Calculated properties

dissociation of adsorbed CHCHCHCHCHC into adsorbed CCHCHCHCHC and H on Rh(111) by harmonic transition-state theory on rev-vdW-DF2 (remark: this method missed its lab check on barriers) => log₁₀ of the forward rate constant k$_f$ (s⁻¹) at 200 °C 10.3, log₁₀ of the forward rate constant k$_f$ (s⁻¹) at 300 °C 10.8, log₁₀ of the forward rate constant k$_f$ (s⁻¹) at 400 °C 11.2, log10 of the backward rate constant in site⁻¹ s⁻¹ at 300 °C and unit coverages 8.3
the reaction CC(O)C(O)O* → CCO* + CO2* on Cu(111) by harmonic transition-state theory on rev-vdW-DF2 (remark: this method missed its lab check on barriers) => log₁₀ of the forward rate constant k$_f$ (s⁻¹) at 200 °C 12.7, log₁₀ of the forward rate constant k$_f$ (s⁻¹) at 300 °C 12.8, log₁₀ of the forward rate constant k$_f$ (s⁻¹) at 400 °C 13.0, log10 of the backward rate constant in site⁻¹ s⁻¹ at 300 °C and unit coverages -3.7
the reaction CH3CH(CH3)OH* → CH3C(CH3)OH* + H* on Co(0001) by harmonic transition-state theory on r2SCAN+rVV10//rev-vdW-DF2 (remark: the same calculation in rev-vdW-DF2 missed its lab check on barriers) => log₁₀ of the forward rate constant k$_f$ (s⁻¹) at 200 °C 2.9, log₁₀ of the forward rate constant k$_f$ (s⁻¹) at 300 °C 4.6, log₁₀ of the forward rate constant k$_f$ (s⁻¹) at 400 °C 5.8, log10 of the backward rate constant in site⁻¹ s⁻¹ at 300 °C and unit coverages 7.0, log10 of the fraction of gas-phase collisions with the surface that lead to reaction at 300 °C -4.9
the reaction SiIN(CH3)2* → SiN(CH3)2* + I* on Si-terminated TiSi(210) (axes b < c < a) by harmonic transition-state theory on r2SCAN+rVV10//rev-vdW-DF2 (remark: the same calculation in rev-vdW-DF2 missed its lab check on barriers) => log₁₀ of the forward rate constant k$_f$ (s⁻¹) at 200 °C 11.9, log₁₀ of the forward rate constant k$_f$ (s⁻¹) at 300 °C 12.0, log₁₀ of the forward rate constant k$_f$ (s⁻¹) at 400 °C 12.1, log10 of the backward rate constant in site⁻¹ s⁻¹ at 300 °C and unit coverages 12.4
Langmuir–Hinshelwood step SiCl* + H* → HCl* + Si* on Si-terminated CoSi$_2$(111) by harmonic transition-state theory on optB88-vdW//rev-vdW-DF2 (remark: the same calculation in rev-vdW-DF2 missed its lab check on barriers) => log₁₀(k$_1$/s⁻¹), forward step, per site with θ = 1 for each adsorbed reactant, T = 200 °C -3.4, log₁₀(k$_1$/s⁻¹), forward step, per site with θ = 1 for each adsorbed reactant, T = 300 °C -0.3, log₁₀(k$_1$/s⁻¹), forward step, per site with θ = 1 for each adsorbed reactant, T = 400 °C 1.8, log10 of the backward rate constant in site⁻¹ s⁻¹ at 300 °C and unit coverages 8.9
loss of one H atom from adsorbed CH$_3$CHCHC(CH$_3$)O to the Al/Ni-terminated NiAl(110) surface, leaving CH$_3$CCHC(CH$_3$)O* and H* by harmonic transition-state theory on rev-vdW-DF2 (remark: this method missed its lab check on barriers) => log₁₀ of the forward rate constant k$_f$ (s⁻¹) at 200 °C 5.5, log₁₀ of the forward rate constant k$_f$ (s⁻¹) at 300 °C 6.9, log₁₀ of the forward rate constant k$_f$ (s⁻¹) at 400 °C 7.9, log10 of the backward rate constant in site⁻¹ s⁻¹ at 300 °C and unit coverages 8.7, log10 of the fraction of gas-phase collisions with the surface that lead to reaction at 300 °C -1.0
the reaction Ti(C6H6)* → Ti* + C6H6* on Al-terminated Al3Ti(110) by harmonic transition-state theory on r2SCAN+rVV10//rev-vdW-DF2 (remark: the same calculation in rev-vdW-DF2 missed its lab check on barriers; the saddle has no imaginary mode on a rigid slab) => log₁₀ of the forward rate constant k$_f$ (s⁻¹) at 200 °C -10.3, log₁₀ of the forward rate constant k$_f$ (s⁻¹) at 300 °C -6.0, log₁₀ of the forward rate constant k$_f$ (s⁻¹) at 400 °C -3.1, log10 of the backward rate constant in site⁻¹ s⁻¹ at 300 °C and unit coverages 9.2
dissociation of adsorbed SiH$_2$F into adsorbed SiH$_2$ and an adsorbed F atom on Si-terminated PtSi(011) (axes b < a < c) by harmonic transition-state theory on RPBE//rev-vdW-DF2 => log₁₀ of the forward rate constant k$_f$ (s⁻¹) at 200 °C 3.1, log₁₀ of the forward rate constant k$_f$ (s⁻¹) at 300 °C 4.6, log₁₀ of the forward rate constant k$_f$ (s⁻¹) at 400 °C 5.7, log10 of the backward rate constant in site⁻¹ s⁻¹ at 300 °C and unit coverages 3.6
dissociation of adsorbed IrF$_2$ into adsorbed IrF and F on Ir(111) by harmonic transition-state theory on r2SCAN+rVV10//rev-vdW-DF2 (remark: the same calculation in rev-vdW-DF2 missed its lab check on barriers) => log₁₀ of the forward rate constant k$_f$ (s⁻¹) at 200 °C 10.7, log₁₀ of the forward rate constant k$_f$ (s⁻¹) at 300 °C 11.0, log₁₀ of the forward rate constant k$_f$ (s⁻¹) at 400 °C 11.2, log10 of the backward rate constant in site⁻¹ s⁻¹ at 300 °C and unit coverages 7.9
reaction Mo(N(CH3)2)* + H* → Mo* + HN(CH3)2* on Mo(111) by harmonic transition-state theory on rev-vdW-DF2 (remark: this method missed its lab check on barriers; a lower minimum lies just before the saddle) => log₁₀(k$_1$/s⁻¹), forward step, per site with θ = 1 for each adsorbed reactant, T = 200 °C -3.0, log₁₀(k$_1$/s⁻¹), forward step, per site with θ = 1 for each adsorbed reactant, T = 300 °C -0.1, log₁₀(k$_1$/s⁻¹), forward step, per site with θ = 1 for each adsorbed reactant, T = 400 °C 2.0
reaction Ru(tmm)(CO)3* → Ru(tmm)(CO)2* + CO* on Ru(0001) precovered with 1.9 tmm per nm², 1.59 nm² cell, tmm: trimethylenemethane by harmonic transition-state theory on r2SCAN+rVV10//rev-vdW-DF2 (remark: the same calculation in rev-vdW-DF2 missed its lab check on clean surfaces' barriers; may be too fast, as any rise to the separated fragments isn't counted) => log₁₀ of the forward rate constant k$_f$ (s⁻¹) at 200 °C 11.7, log₁₀ of the forward rate constant k$_f$ (s⁻¹) at 300 °C 11.8, log₁₀ of the forward rate constant k$_f$ (s⁻¹) at 400 °C 12.0, log10 of the reactive sticking coefficient at 300 °C, neglecting site blocking by the layer 0.0
elementary step Al(CH₃)Cl₂* + * → AlCl₂* + CH₃* on Ni(111) by harmonic transition-state theory on RPBE//rev-vdW-DF2 (remark: a bond is so stretched that an adsorbate may be little more than its pieces; no saddle, as the path falls straight to the products) => log₁₀ of the forward rate constant k$_f$ (s⁻¹) at 200 °C 9.4, log₁₀ of the forward rate constant k$_f$ (s⁻¹) at 300 °C 9.8, log₁₀ of the forward rate constant k$_f$ (s⁻¹) at 400 °C 10.1